Simulation summary

Compound	System	Theory	Remark	E(-1/-2) − E_V in terms of the 4H-SiC valence band edge [eV]	E(-2/-3) − E_V in terms of the 4H-SiC valence band edge [eV]
vacant Si site near the interface of SiO2 on 4H-SiC(1-100)	5.5 Å inside the 4H-SiC as measured from interface 1, site with 4 bonds to C	TASK	one site in one model; the same calculation in HSE06 missed its lab check	2.06	2.57